LiNO₃ in R3̄c, no. 167
functional: r2SCAN
formation energy per atom: -1.03 eV/atom
experiment: formation enthalpy -482 kJ/mol (298 K)

V₂MoSiO₆ in P1, no. 1, temp. 600 K
functional: r²SCAN+U
lattice thermal conductivity: 6.0 W/(m·K)
isotopically pure lattice thermal conductivity: 6.0 W/(m·K)
phonon thermal conductivity κph in grains of size 100 nm: 4.4 W/(m·K)
phonon thermal diffusivity: 1.6 mm²/s
ρc_v: 3.76 MJ/(m³ K)
Cv-weighted anharmonic phonon linewidth as % of frequency: 3.1

inverse spinel MgIn₂O₄ in P4₁22, no. 91, conduction electrons
functional: HSE06 + SOC
thermopower at 300 K for a doping level of 1e+18 cm⁻³: -323 uV/K
thermopower at 300 K for a doping level of 1e+19 cm⁻³: -143 uV/K
thermopower at 300 K for a doping level of 1e+20 cm⁻³: -39 uV/K

ordered BaHf₀.₅Zr₀.₅S₃ in Fm3̄m, no. 225
functional: r²SCAN + SOC
remark: The undoped crystal's own electrons and holes change the coefficient by 10 μV/K or more up to 10¹⁹ per cm³ at 900 K, and the second set's often at heavier doping and lower temperature too. Those values, of which some even have their sign reversed, hang on the gap, and on giving electrons and holes the same relaxation time. r2SCAN usually makes a gap too narrow. HSE06 gives these bands a gap of 1.25 eV
thermopower of the undoped material at 600 K assuming DOS-proportional scattering: -666 uV/K
thermopower of the undoped material at 900 K assuming DOS-proportional scattering: -456 uV/K

Y3IrPt2Sn3 in P-62m
functional: r2SCAN
bulk resistivity at room temperature: 21.0 μΩ cm

MnH₂C₆O₄S in C2/c, no. 15
functional: r²SCAN+rVV10 and HSE06
wavenumber ν̃ of the most intense IR line: 1555 cm-1
highest infrared intensity among the vibrational modes: 1362 km/mol
total infrared absorption intensity: 5795 km/mol
highest infrared-active longitudinal optical mode frequency: 3240 cm-1

YB4 in P4/mbm
functional: HSE06 + SOC
thermopower of the undoped material at 300 K assuming DOS-proportional scattering: 3 uV/K
thermopower of the undoped material at 600 K assuming DOS-proportional scattering: 0 uV/K
thermopower of the undoped material at 900 K assuming DOS-proportional scattering: -5 uV/K

TiMnIrGe in F4̄3m, no. 216
functional: r2SCAN
remark: without LO-TO splitting
ω_max(Γ): 265 cm-1

GeO₂ in Pna2₁, no. 33
functional: r2SCAN
remark: signs depend on the cell's orientation
piezoelectric strain coefficient d15: -9.0 pC/N
piezoelectric strain coefficient d24: -5.1 pC/N
piezoelectric strain coefficient d31: 5.2 pC/N
piezoelectric strain coefficient d32: -8.2 pC/N
piezoelectric strain coefficient d33: 8.7 pC/N

zincospiroffite (Zn₂Te₃O₈), conduction electrons
functional: HSE06 + SOC
thermopower at 900 K for a doping level of 1e+18 cm⁻³: -754 uV/K
thermopower at 900 K for a doping level of 1e+19 cm⁻³: -556 uV/K
thermopower at 900 K for a doping level of 1e+20 cm⁻³: -357 uV/K
thermopower at 900 K for a doping level of 1e+21 cm⁻³: -159 uV/K

Hf₂Nb₂Zn in I4/mmm, no. 139
functional: r2SCAN
electrical resistivity along the a axis at 300 K: 28 μΩ cm
ρc(300 K): 81 μΩ cm

SrLaAgTe₃ in Cmcm, no. 63
functional: r²SCAN and r²SCAN+rVV10
ion-clamped dielectric constant: 7.68
phonon contribution to the static permittivity: 7.93
optical index n: 2.77
birefringence Δn: 0.092
normal-incidence reflectivity from ε∞: 0.221
high-frequency polarizability α∞: 32.3 Å³ per formula unit